{"compound": "LiAlTe2", "space_group": "I-42d", "method": "fully quasi-harmonic phonons in HSE06 (with r2SCAN's k-mesh correction)", "mean linear thermal expansion at 300 K in the full quasi-harmonic approximation by HSE06 [10⁻⁶/K]": 12.0}
{"compound": "PbGa2O4", "space_group": "Ama2", "method": "fully quasi-harmonic phonons in HSE06 (with r2SCAN's k-mesh correction)", "mean linear thermal expansion at 300 K in the full quasi-harmonic approximation by HSE06 [10⁻⁶/K]": 6.5}
{"compound": "Y3InO6", "space_group": "R-3", "method": "fully quasi-harmonic phonons in HSE06 (with r2SCAN's k-mesh correction)", "mean linear thermal expansion at 300 K in the full quasi-harmonic approximation by HSE06 [10⁻⁶/K]": 6.6}
{"compound": "Al", "space_group": "Fm-3m", "experiment": "linear thermal expansion coefficient 23.9 10⁻⁶/K (face-centered cubic)", "method": "fully quasi-harmonic phonons in HSE06 (with r2SCAN's k-mesh correction)", "mean linear thermal expansion at 300 K in the full quasi-harmonic approximation by HSE06 [10⁻⁶/K]": 23.4}
{"compound": "indium tellurate", "space_group": "P321, trigonal", "method": "fully quasi-harmonic phonons in HSE06 (with r2SCAN's k-mesh correction)", "mean linear thermal expansion at 300 K in the full quasi-harmonic approximation by HSE06 [10⁻⁶/K]": 5.0}
{"compound": "LaMg2P2", "space_group": "P-3m1, trigonal", "method": "fully quasi-harmonic phonons in HSE06 (with r2SCAN's k-mesh correction)", "mean linear thermal expansion at 300 K in the full quasi-harmonic approximation by HSE06 [10⁻⁶/K]": 11.5}
{"compound": "zincblende zinc(II) sulfide", "experiment": "linear thermal expansion coefficient 6.8 10⁻⁶/K (sphalerite)", "method": "fully quasi-harmonic phonons in HSE06 (with r2SCAN's k-mesh correction)", "mean linear thermal expansion at 300 K in the full quasi-harmonic approximation by HSE06 [10⁻⁶/K]": 7.4}
{"compound": "Ca3MoO6", "space_group": "R-3", "method": "fully quasi-harmonic phonons in HSE06 (with r2SCAN's k-mesh correction)", "mean linear thermal expansion at 300 K in the full quasi-harmonic approximation by HSE06 [10⁻⁶/K]": 9.4}
{"compound": "zinc aluminate spinel", "experiment": "linear thermal expansion coefficient 8.7 10⁻⁶/K (spinel)", "method": "fully quasi-harmonic phonons in HSE06 (with r2SCAN's k-mesh correction)", "mean linear thermal expansion at 300 K in the full quasi-harmonic approximation by HSE06 [10⁻⁶/K]": 5.9}
{"compound": "magnesium germanium diarsenide", "space_group": "I-42d, tetragonal", "method": "fully quasi-harmonic phonons in HSE06 (with r2SCAN's k-mesh correction)", "mean linear thermal expansion at 300 K in the full quasi-harmonic approximation by HSE06 [10⁻⁶/K]": 5.3}
{"compound": "CaLaMgTaO6", "space_group": "P21", "method": "fully quasi-harmonic phonons in HSE06 (with r2SCAN's k-mesh correction)", "mean linear thermal expansion at 300 K in the full quasi-harmonic approximation by HSE06 [10⁻⁶/K]": 9.4}
{"compound": "Ag2MgGeSe4", "space_group": "I-4", "method": "fully quasi-harmonic phonons in HSE06 (with r2SCAN's k-mesh correction)", "mean linear thermal expansion at 300 K in the full quasi-harmonic approximation by HSE06 [10⁻⁶/K]": 8.3}
{"compound": "Cu2ZnSiS4", "space_group": "Pmn21", "method": "fully quasi-harmonic phonons in HSE06 (with r2SCAN's k-mesh correction)", "mean linear thermal expansion at 300 K in the full quasi-harmonic approximation by HSE06 [10⁻⁶/K]": 11.5}
{"compound": "GaAlSb2", "space_group": "R3m, rhombohedral", "method": "fully quasi-harmonic phonons in HSE06 (with r2SCAN's k-mesh correction)", "mean linear thermal expansion at 300 K in the full quasi-harmonic approximation by HSE06 [10⁻⁶/K]": 5.6}
{"compound": "AlSiS", "space_group": "R-3m, rhombohedral", "method": "fully quasi-harmonic phonons in HSE06+D3 (with r2SCAN's k-mesh correction)", "mean linear thermal expansion at 300 K in the full quasi-harmonic approximation by HSE06 [10⁻⁶/K]": 4.6}
{"compound": "CuAu-I ordered InGaAs2", "space_group": "P-4m2, tetragonal", "method": "hybrid DFT (HSE06)", "mean linear thermal expansion at 300 K in the full quasi-harmonic approximation by HSE06 [10⁻⁶/K]": 6.1, "share of the positive part of the expansion at 300 K that modes with a negative Grüneisen parameter cancel, by HSE06 [%]": 14}
{"compound": "Zn3InAlO6", "space_group": "R3m, rhombohedral", "method": "fully quasi-harmonic phonons in HSE06 (with r2SCAN's k-mesh correction)", "mean linear thermal expansion at 300 K in the full quasi-harmonic approximation by HSE06 [10⁻⁶/K]": 5.6}
{"compound": "Ca2LaTaO6", "space_group": "Pc, monoclinic", "method": "fully quasi-harmonic phonons in HSE06 (with r2SCAN's k-mesh correction)", "mean linear thermal expansion at 300 K in the full quasi-harmonic approximation by HSE06 [10⁻⁶/K]": 9.3}
{"compound": "copper aluminum telluride", "space_group": "I-42d, tetragonal", "experiment": "linear thermal expansion coefficient 9.13 10⁻⁶/K (chalcopyrite, powder, 298 K, average over directions, (2a+c)/3, X-ray diffraction)", "method": "fully quasi-harmonic phonons in HSE06 (with r2SCAN's k-mesh correction)", "mean linear thermal expansion at 300 K in the full quasi-harmonic approximation by HSE06 [10⁻⁶/K]": 10.3}
{"compound": "calcium scandium oxide", "space_group": "Pnma, orthorhombic", "method": "fully quasi-harmonic phonons in HSE06 (with r2SCAN's k-mesh correction)", "mean linear thermal expansion at 300 K in the full quasi-harmonic approximation by HSE06 [10⁻⁶/K]": 10.8}
{"compound": "La2ZnTiO6", "space_group": "P21/c", "method": "fully quasi-harmonic phonons in HSE06 (with r2SCAN's k-mesh correction)", "mean linear thermal expansion at 300 K in the full quasi-harmonic approximation by HSE06 [10⁻⁶/K]": 10.0}